Calculated properties

Ga on Si's site next to interstitial Fe in diamond cubic Si in Fd-3m (charge +1, spin 2, about Cs symmetry, nucleus: Si with 4 Si at 2.35 to 2.42 Å and 1 Fe at 2.46 Å, 2.46 Å from the atom with the most spin, mean of 2 alike) was studied in DFT-HSE06 (remark: the isotropic part lacks core polarization), where its ²⁹Si isotropic hyperfine coupling constant equals 2.78 MHz and its ²⁹Si dipolar hyperfine coupling T (A∥ = a_iso + 2T) equals 1.07 MHz.